HfTaSi in P4/nmm
functional: rev-vdW-DF2
density of electronic states g(E) within roughly 0.2 eV on either side of the Fermi level: 0.408 states/eV per atom

(11-20)-oriented SrLaCu2Sb2 surface in P-3m1, film thickness 8.8 Å
functional: r²SCAN
density of electronic states g(E) within roughly 0.2 eV on either side of the Fermi level: 0.301 states/eV per atom

(1 0 0)-oriented Ti3MoN2 surface in C2/m, film thickness 4.2 Å
functional: r²SCAN
density of electronic states g(E) within roughly 0.2 eV on either side of the Fermi level: 0.671 states/eV per atom

Hf3TaSe4Te4 in Cm, 2D sheet, N = 2 layers
functional: DFT-LDA
density of electronic states g(E) within roughly 0.2 eV on either side of the Fermi level: 0.389 states/eV per atom

Li2CdGe in Fm-3m
functional: DFT-LDA
density of electronic states g(E) within roughly 0.2 eV on either side of the Fermi level: 0.334 states/eV per atom
average Fermi velocity: 8.823 10⁵ m/s

(1 0 0)-oriented Ca2Cu2Ga surface in Immm, film thickness 4.2 Å
functional: GGA-PBEsol
density of electronic states g(E) within roughly 0.2 eV on either side of the Fermi level: 0.653 states/eV per atom

(0 1 0)-oriented NbSi2C3 surface in Imm2, film thickness 9.7 Å
functional: HSE
density of electronic states g(E) within roughly 0.2 eV on either side of the Fermi level: 0.170 states/eV per atom

(1 1 1)-oriented Nb2Ru6B surface in Fm-3m, film thickness 9.1 Å
functional: GGA-PBEsol
density of electronic states g(E) within roughly 0.2 eV on either side of the Fermi level: 1.093 states/eV per atom

HfIrSn in F-43m, (110) surface, 6.7 Å film
functional: GGA-PBEsol
density of electronic states g(E) within roughly 0.2 eV on either side of the Fermi level: 1.057 states/eV per atom

Ba2YS3 in P-3m1, (11-20) surface, 12.5 Å film
functional: HSE
density of electronic states g(E) within roughly 0.2 eV on either side of the Fermi level: 0.376 states/eV per atom

(1 0 0)-oriented MnCo3 surface in I4/mmm, film thickness 3.5 Å
functional: PBEsol+SOC
density of electronic states g(E) within roughly 0.2 eV on either side of the Fermi level: 1.208 states/eV per atom
maximum spin magnetic moment on a single atom: 3.746 μB
maximum absolute site-resolved orbital moment m_orb: 0.092 μB

lithium hexachloroiridate(IV) (Li2IrCl6) in R-3
functional: rMS-RPBEl
density of electronic states g(E) within roughly 0.2 eV on either side of the Fermi level: 0.635 states/eV per atom
spin polarisation near the Fermi level: -75.54 %
maximum spin magnetic moment on a single atom: 0.599 μB

(1 1 0)-oriented MgPd2Cu surface in Fm-3m, film thickness 10.7 Å
functional: GGA-PBEsol
remark: doubtful
density of electronic states g(E) within roughly 0.2 eV on either side of the Fermi level: 0.267 states/eV per atom

Co4PtAl5 in P4/mmm, (110) surface, 5.9 Å film
functional: HSE
remark: doubtful: the run may have ended in a false, metastable or unconverged electronic or spin state
density of electronic states g(E) within roughly 0.2 eV on either side of the Fermi level: 0.242 states/eV per atom
spin polarisation near the Fermi level: 15.73 %
maximum spin magnetic moment on a single atom: 1.792 μB

LaRhAl2, (001)-oriented film, thickness ≈ 11 Å, indices referred to the ordered cell, In substituted for the outermost Al
functional: HSE
density of electronic states g(E) within roughly 0.2 eV on either side of the Fermi level: 0.574 states/eV per atom

(1 0 0)-oriented Nb4N5 surface in I4/m, film thickness 10.2 Å
functional: HISS+SOC
density of electronic states g(E) within roughly 0.2 eV on either side of the Fermi level: 0.213 states/eV per atom